DFT results

Ca2TiSnO6 (P4/mmm) / PBE / cell volume per atom: 12.6 Å3/atom
TaNb2N3 (Cm), +1.5% uniaxial strain along [010] / PBEsol / cell volume per atom: 10.7 Å3/atom